At the r²SCAN level, the (010) surface of Pt2B (space group Fddd) (8.6 Å film) shows a surface formation energy of 1.6 J/m². At the TM level, rhombohedral Cl6MnNa2Pb (space group R3) shows a computed largest spacing between adjacent energy levels near the Fermi level of 2.542 eV and a computed HOMO-LUMO energy gap ΔEHL of 2.542 eV. At the MACE-MPA-0 (machine-learned potential) level, a neutral Sc vacancy in ScHfZr2 (space group P4/mmm) (32-atom cell, from the pure elements) shows an energy of formation of 2.2 eV. According to HSE06, trigonal AlAu6La2 (space group P-3m1) has a computed energy gap of 0.0 eV. According to SevenNet-l3i5 (machine-learned potential), Hf3C (space group P6322) has a cell volume per atom of 18 Å^3/atom. At the PBEsol+D3(BJ) level, tetragonal CaSn2Y (space group P4/mmm) shows a compression modulus of 58 GPa. According to r²SCAN, monoclinic AsCa3Hg2P3 (space group Cm) has a crystal density of 5.595 g/cc, a nearest-neighbor distance averaged over all atoms of 2.665 Å, a lattice parameter a of 15.50 Å, a lattice constant b of 4.289 Å, a c-axis lattice parameter of 6.682 Å and a lattice parameter β (conventional cell) of 112.9 deg. According to r²SCAN, a hexagonal Al2Pt3(0001) slab (space group P6_3/mmc) (thickness t = 6.5 Å) has a workfunction of 4.8 eV. According to r²SCAN, monoclinic Ag5Pt7 (space group C2/m) has a formation energy of -0.1 eV/atom. According to PBEsol, a cubic GaIrRuV(110) slab (space group F-43m) (thickness t = 4.2 Å) has a magnetic moment per atom of 0.0 μB/atom. At the vdW-DF-cx level, orthorhombic Co2Fe2GeSi (space group Pmn2_1) (remark: doubtful: it includes the strain energy of another functional's geometry) shows a formation energy of -0.2 eV/atom. At the HSE06 level, a tetragonal Ge2HfNi2(100) slab (space group P4/nmm) (thickness t = 5.6 Å) shows a DOS near EF (about ±0.2 eV) of 0.436 states/eV per atom.